Task: estimate the HISS result for a Ga dangling bond (backed by two As and one O) with Mg in place of the Ga near the interface of Al2O3 on cation-terminated In0.5Ga0.5As(001) (0.4 Å into the In0.5Ga0.5As from interface 1, the upper cation-terminated (001) face of In0.5Ga0.5As against Al2O3) (remark: one site in one model; a hybrid's energy for a metal is a doubtful reference; not checked against measurements).
Answer: passivation reaction energy (negative if exothermic) exchanging atoms with hcp Mg and α-Ga (Fermi level at mid-gap of In0.5Ga0.5As) -1.56 eV